Simulation summary

When tetragonal V₃Ni₂ intermetallic (No. 139) (uniaxial strain ∥ [001]: +2%) is calculated with vdW-DF3-opt1, the volume per atom is 11.9 Å3/atom.
When rhombohedral HgGeSb₂ (No. 166) (lattice parameters set to InGeSb₂ values) is calculated with PET-OMat-S (machine-learned potential) (remark: without LO-TO splitting), the highest Γ-point phonon frequency is 124 cm-1.
We ran r2SCAN+rVV10 on orthorhombic YCo₂SiAs (No. 42) and found that its volume per atom is 14.9 Å3/atom.
When SrInO6I (P312) (on the lattice of RaInO6I) is calculated with DFT-PBEsol (remark: without LO-TO splitting), the highest Γ-point phonon frequency is 634 cm-1.
We ran HSEsol on Mg2Pd3In (R-3m) and found that its calculated electronic band gap is 0.00 eV.
We ran mBEEF on hexagonal Ca₂NI (No. 194) (under biaxial strain of +1% in the (10-10) plane) and found that its strain energy per atom is 1.443 meV/atom and its ⟨σ∥⟩ (tension positive) is 1.078 GPa.
When rhombohedral Zn₆S₅Se (No. 160) is calculated with DD-PBE0, the calculated electronic band gap is 2.91 eV.
When w-BN (+2.4% axial strain along [11-20] at fixed cross-section) is calculated with PET-MAD-S 1.6 (machine-learned potential), the strain energy per atom is 9.244 meV/atom and the applied uniaxial stress (σ > 0 for tension) is 20.28 GPa.